Simulation summary

α-quartz SiO2 (P3221), C on O's site next to interstitial H, charge -1, atom: C with 1 H at 1.09 Å and 2 Si at 1.73 Å, part of the defect | r2SCAN meta-GGA | net Bader charge on C in the ground state: -2.05 e
Ru(0001) slab with an ordered (2×2) overlayer of O adatoms in threefold hcp positions (¼ monolayer), C atom (in C2H6N; bonded to 3 H and N; C-N 1.46 Å) of the adsorbed product of the step Ti(NMe2)4 → Ti(NMe2)3* + NMe2*, surface coverage 0.99 nm⁻² | r2SCAN on r2SCAN+rVV10 geometries (remark: the product may have lower forms) | C Bader charge (ground state): 0.42 e | C Bader charge (core-hole state, incl. hole charge): -0.74 e | extra electrons in the adsorbate's Bader volumes with the core hole relative to the ground state (overestimate of charge transfer): 0.60
clean MgO(100), C atom (in C3H9Si; bonded to 3 H and Si; one of 3 alike) of the adsorbed product of the step SiMe3(NMe2) → SiMe3* + NMe2*, surface coverage 0.71 nm⁻² | r2SCAN on r2SCAN+rVV10 geometries (remark: the product may have lower forms) | C Bader charge (ground state): -0.81 e | C Bader charge (core-hole state, incl. hole charge): -1.44 e | extra electrons in the adsorbate's Bader volumes with the core hole relative to the ground state (overestimate of charge transfer): 0.12 | spread of the C 1s initial-state shifts across like atoms (highest minus lowest): 0.05 eV
Mo(110) surface with a 1/2 ML (2×1) oxygen overlayer in threefold sites, C atom (in C2H6Ga; bonded to 3 H and Ga; one of 2 alike) of reacted GaMe3 (split into C2H6Ga (on O) and CH3 (on Mo)), surface coverage 0.89 nm⁻² | r2SCAN on r2SCAN+rVV10 geometries (remark: other products may be lower) | C Bader charge (ground state): -0.41 e | C Bader charge (core-hole state, incl. hole charge): -1.25 e | extra electrons in the adsorbate's Bader volumes with the core hole relative to the ground state (overestimate of charge transfer): 0.32